First-principles data

formula	case	functional	remark	energy relative to 0.667 rutile TiO2 + 0.333 rutile SnO2 [meV per formula unit]
superlattice built from repeated rutile TiO₂/SnO₂ (001) bilayers	alternating layers 2 and 1 cation planes thick, mechanically free	DFT-PBEsol	not checked against measurements; the rutile cell can't hold a distortion that may lower it	93.3